Compound	Space group	System	measured	Method	Remark	Result
DyCuPb	F-43m, #216	-	-	r2SCAN meta-GGA	-	total magnetic moment per atom 1.62 μB per atom
Hf3ScGe4Sb4	Pmm2, #25	-	-	r2SCAN meta-GGA	-	average DOS within approximately ±0.4 eV of the Fermi level 0.389 states/eV per atom; relative energy vs. I4mm ordering 1.488 meV atom⁻¹
Ga4NAs2Sb	R3m	-	-	PET-OMat-S (machine-learned potential)	-	elastic stiffness c44 27.97 GPa; ν_VRH 0.343; aggregate compressional wave velocity VP 4.060 km/s; shear sound speed (polycrystalline) 1.985 km/s; Debye temperature (elastic) 236.5 K
SrCuMnGe2	I-4m2, #119	under uniaxial strain of +3% in the [001] direction	-	DFT (PBEsol)	-	total magnetic moment per atom 0.65 μB per atom
Sc3Cu4Si4	Immm, #71	-	-	PET-OMat-S (machine-learned potential)	-	V/N 15.1 Å³ per atom
YHf2Co3	P4/mmm	-	-	EV93	doubtful	total magnetic moment per atom 0.35 μB per atom
tin carbide	R3m, #160	-	-	HSE06 hybrid DFT	-	calculated band gap 1.73 eV
SnVMoS6	P3m1	-	-	WC	-	average DOS within approximately ±0.2 eV of the Fermi level 0.306 states/eV per atom; spin polarization around the Fermi energy 46.69 %; maximum spin magnetic moment on a single atom 1.075 Bohr magnetons
cadmium telluride	P4_2/mnm, #136	[001]–[110] shear strain: +3.38%	unstrained CdTe (F-43m): hole mass 0.72 m_e	DFT (PBEsol)	-	orientationally averaged effective hole mass (harmonic average) 0.194 m_e; strain energy 1.251 meV atom⁻¹; τ 0.356 GPa
VNb2CN2	P-3m1, #164	-	-	TPSS	-	V/N 10.3 Å³ per atom
CaNiSi3	Cmmm, #65	-	-	PET-OMat-S (machine-learned potential)	-	softest optical mode frequency at q = 0 (negative if unstable) 74.46 1/cm
Sn2Cd3Se2Te3	Imm2	-	-	DFT (PBEsol)	-	crystallographic density Dx 6.970 g/cc; nearest-neighbor distance averaged over all atoms 2.916 Å; unit-cell parameter a 4.229 Å; unit-cell parameter b 5.968 Å; unit cell dimension c 21.06 Å; mean distance between the cadmium site and the 6 closest atoms 2.964 Å
Sr2TeSeV4O16	C2/m, #12	under uniaxial strain of +1.5% in the [100] direction	-	DFT (PBEsol)	-	V/N 15.3 Å³ per atom
Ti4Cu3	I4/mmm, #139	-	-	DFT (PBEsol)	-	V/N 14.3 Å³ per atom
CaBF5	Pmn2_1, #31	-	-	rSCAN	-	electron band mass 0.78 m_e
Co2B3	P6_3/mmc, #194	in the unit cell of Ru2B3	-	HISS	-	average DOS within approximately ±0.2 eV of the Fermi level 0.452 states/eV per atom